Calculated properties

We ran r2SCAN meta-GGA on orthorhombic potassium dihydrogen orthovanadate (KVO₂(OH)₂) [Fdd2] and found that its mass density is 2.41 g/cc, its energy relative to competing phases is 18 meV per atom and its cohesive energy per atom is 4.66 eV per atom.
When BaNi2Zn [R-3m] is calculated with r2SCAN meta-GGA, the formation energy per atom is -0.14 eV per atom.
We ran evGW0 on tetragonal Ba1 F4 Tl2 [I4/mmm] and found that its calculated Eg is 5.49 eV.
We ran r2SCAN meta-GGA on Na2Ba2Ta3O10 [I4/mmm] and found that its formation energy per atom is -3.00 eV per atom.
When SrB4O7 [Pmn21] is calculated with r2SCAN meta-GGA, the magnetic moment per atom is 0.00 μB/atom.
We ran r2SCAN meta-GGA on tetragonal As4 Cu3 Mg4 [P-42m] and found that its mean atomic volume is 17.3 A^3/atom.
When the (0001) face of rhombohedral Bi5 Rb4 Te10 [R-3m] is calculated with r2SCAN meta-GGA, the surface formation energy is 0.11 J/m2.
We ran r2SCAN meta-GGA on CaSm2CF4 [R-3m] and found that its mean atomic volume is 15.0 A^3/atom.
When orthorhombic Au1 Pd1 Zr1 [Cmcm] is calculated with r2SCAN meta-GGA, the mean atomic volume is 17.9 A^3/atom.
We ran r2SCAN meta-GGA on a native Na interstitial (Naᵢ) in tetragonal Lu1 Mo4 Na5 O16 [I4₁/a] and found that its Na binding energy (one added atom) is -0.26 eV, its single-Na insertion potential is -0.26 V, its relaxation volume of one Na interstitial is 7.9 Å^3, its Δμ_tot of the cell upon incorporation of a single Na atom is 1 Bohr magnetons and its initial Na insertion voltage is -0.26 V.
When Ta2VB6 [P6/mmm] is calculated with r2SCAN meta-GGA (remark: the magnetic order is undecided), the magnetic moment per atom is 0.14 μB/atom.
When the (01-12) face of rhombohedral F6 Pb1 Zn1 [R-3] is calculated with HSE06, with the vacuum from r2SCAN+rVV10, the IP (HSE06) is 11.55 eV and the HSE06 electron affinity is 7.42 eV.
We ran r2SCAN on ZnTe with 1% CdTe, doped with 10^17.5 cm⁻³ As, grown at 700 °C with anion share 0.5 (remark: an upper limit) and found that its log10 of the compensating charge concentration in cm⁻³ is 12.
We ran r2SCAN+rVV10 on trigonal Ge1 S6 Sn2 [P-31m] and found that its formation energy per atom is -0.43 eV per atom.
We ran r2SCAN meta-GGA on EuFeF6 [R-3] and found that its magnetic moment per atom is 1.38 μB/atom.
We ran GGA-PBEsol on In knocked out of GaAs at +2% strain and found that its Frenkel pair formation energy is 4.52 eV.